Calculated properties

Within GGA-PBEsol, CsAlSeS (space group Ama2, #40) is found to have an electron effective mass of 0.34 m_e.